compound & symmetry & functional & remark & energy of mixing ΔE$_{mix}$ (reference states: VS$_{2}$ and GeS$_{2}$, both in space group P42/mnm) [meV/atom] \\
\hline
V$_{3}$GeS$_{8}$ & Immm, orthorhombic & r2SCAN & doubtful: the cell and its end members may not have kept one structure & -49.04 \\